First-principles data

Formula, System, Method, Remark, "Free-surface segregation energy, ΔE_seg^FS, relative to substitutional solute in bulk Ir, with the solute where cleavage leaves it (negative = segregation favored) [eV]"
F segregated at the Σ5 (310)[001] symmetric tilt grain boundary in fcc Ir, 1 solute atom per 0.94 nm², r2SCAN, "not checked against measurements; a lower, rearranged form isn't counted", -4.09